Mg₁₇Zn₁₁Al [Cm] / r2SCAN / heat of formation -0.1 eV/atom
LaMgPtZn₂ [Imm2] / r2SCAN / heat of formation -0.6 eV/atom
PbMnO₃ [P2/c] / r²SCAN+U+rVV10 / heat of formation -1.6 eV/atom
V [Pmma] / r2SCAN / heat of formation 0.1 eV/atom
ThH2Br2 [R-3m] / r²SCAN+rVV10 / heat of formation -1.3 eV/atom
Y₃Ag₃SnS₈ [R3̄m] / r2SCAN / heat of formation -1.3 eV/atom
Sr₂AcPaAs₄ [P2/m] / r²SCAN+rVV10 / heat of formation -1.5 eV/atom
NiPtZn [C2/m] / r2SCAN / heat of formation -0.4 eV/atom
Tl3Bi2NpTe6 [C2/m] / r²SCAN+rVV10 / heat of formation -0.6 eV/atom
Th2Zn17-type Pr2Fe17 [R-3m] / r2SCAN / heat of formation 0.1 eV/atom
Np₂TcIr₃P₄ [P4̄m2] / r2SCAN / heat of formation -1.0 eV/atom
Zr₃PdN [Cmcm] / r2SCAN / heat of formation -1.1 eV/atom
C₁₁H₁₀N₂O₆ [P1̄] / r²SCAN+rVV10 / heat of formation -0.3 eV/atom
SrCuSbS₃ [P2₁/m] / r2SCAN / heat of formation -1.0 eV/atom
Sc₄AgZn₃ [R3̄m] / r2SCAN / heat of formation -0.4 eV/atom
KAuSn₃ [I4mm] / r2SCAN / heat of formation -0.3 eV/atom